## ZrTiC2 (P4/mmm)
PBEsol results
density of states within about 0.2 eV of the Fermi level: 0.158 states/eV per atom
mean Fermi velocity: 4.824 10⁵ m/s
Drude plasma energy (mean over directions): 3.330 eV
Drude plasma energy (in the basal plane): 3.291 eV
Drude plasma energy (along c): 3.407 eV
resistivity times mean free path, ρλ (mean over directions): 26.51 10⁻¹⁶ Ω m²

## Pd3CuSn4 (P-3m1), on the lattice of Au3CuSn4
PBE results
lowest optical phonon at the zone centre (negative if imaginary): 39.16 cm⁻¹

## BaZrTe3 (P63/mmc)
MACE-MPA-0 (machine-learned potential) results
formation energy: -1.21 eV/atom

## hexagonal close-packed Pt
PBE results
remark: doubtful: it includes the strain energy of another functional's geometry
energy relative to the fcc structure: 58.28 meV/atom

## Al2Ga3InSb6 (Cm), -1.6% uniaxial strain parallel to [010]
HSE06@PBE results
theoretical smallest direct gap: 0.815 eV

## InGaScSb3 (I4mm)
r2SCAN results
theoretical band gap: 0.00 eV

## TiIrCoRuSi8 (Pmm2)
PBEsol results
density of states within about 0.4 eV of the Fermi level: 0.283 states/eV per atom

## CaMgPt6O8 (Pm-3)
PBE results
density: 11.49 g/cm³
mean distance to the nearest neighbour: 2.117 Å
lattice constant a: 5.818 Å
mean distance from the Mg site to its 8 nearest neighbours: 2.398 Å